Computed values

Compound	Theory	Minimum adsorbate–surface C–Ru distance [Å]	Minimum adsorbate–surface O–Ru distance [Å]	Maximum C-H bond length within the adsorbate [Å]	Internal C-O bond length of the adsorbate [Å]
HCHO adsorbed on Ru(10-15)	rev-vdW-DF2	2.12	1.93	1.11	1.38